DFT results

Task: estimate the LAK on r2SCAN geometries result for an In atom (bonded to 5 O; to 6 O without the defect; 3.60 Å from the defect) at interstitial H (charge -1; as a hydroxyl; nearest metals Ga at 2.4 Å, Ga at 2.5 Å, Zn at 2.5 Å, Ga at 2.8 Å and In at 2.8 Å) in a-InGaZnO₄ cooled at a rate of 3 × 10¹² K/s (remark: such values missed their lab check, which had only other elements; a learned potential made the glass; the structure isn't a minimum in HSE06; metals trap two of the electrons, and in HSE06 such forms are almost never as stable as charge +1; includes a lasting rearrangement of the glass; the sign means little, as η is near 1).
Answer: ¹¹⁵In nuclear quadrupole coupling constant (C_Q) -146 MHz